Simulation summary

crystal	space group	system	method	result
rhombohedral Sc3In2N5	R-3m, #166	(0001) plane strained biaxially by +1.6%, remaining dimensions unchanged	DFT (PBEsol)	energy relative to the unstrained cell 8.698 meV/atom; mean in-plane stress, positive in tension 7.472 GPa
monoclinic MgZn4O5	Cm, #8	ε_biax = -0.5% in the (100) plane	DFT (r2SCAN)	energy relative to the unstrained cell 0.378 meV/atom; mean in-plane stress, positive in tension -0.969 GPa
orthorhombic Ti2CN	Pmmn, #59	-0.8% uniaxial strain parallel to [100]	MACE-MPA-0 (machine-learned potential)	energy relative to the unstrained cell 1.008 meV/atom; uniaxial stress, positive in tension -4.106 GPa
In3GaN3As	Amm2	+3% shear strain between [001] and [100]	DFT (PBEsol)	energy relative to the unstrained cell 2.567 meV/atom; shear stress 1.612 GPa